rev-vdW-DF2 run on rhombohedral Hf₂TaSe₆ in #148, +0.8% biaxial strain in the (0001) plane finished: V/N = 23.9 Å³/atom
DFT-r2SCAN run on monoclinic Zn₂Co in #12 finished: theoretical density = 8.592 g/cm³, mean NN distance = 2.458 Å, unit-cell parameter a = 9.496 Å, b-axis lattice constant = 2.848 Å, lattice parameter c = 2.841 Å, β (conventional cell) = 107.4 degrees
BEEF-vdW run on orthorhombic AlB₄As₅ in #44 finished: direction-averaged hole mass mh (harmonic mean) = 0.280 mₑ
DFT-r2SCAN run on hexagonal Mg₇Sn in #187 finished: theoretical density = 2.675 g/cm³, mean NN distance = 3.136 Å, unit-cell parameter a = 6.300 Å, lattice parameter c = 5.216 Å, ⟨dNN⟩ (Sn site, 12-fold coordination) = 3.169 Å
TPSS run on monoclinic TiMoTaC₃ in #12 (remark: doubtful: it includes the strain energy of another functional's geometry) finished: ΔE vs. Imm2 order = 2.848 meV per atom
DFT-PBEsol run on cubic Rb₂KNF₆ in #225 finished: average electron effective mass = 1.84 mₑ
DFT-PBEsol run on monoclinic Au₇In₂Ga₂ in #12, -1.5% biaxial strain in the (001) plane, other dimensions held finished: DOS near EF (about ±0.4 eV) = 0.280 states/eV per atom, elastic strain energy = 7.673 meV per atom, half-trace of the in-plane stress tensor (compression negative) = -4.415 GPa
DFT (LDA) run on hexagonal Zr₆ZnBi₂ in #189 finished: DOS near EF (about ±0.2 eV) = 0.584 states/eV per atom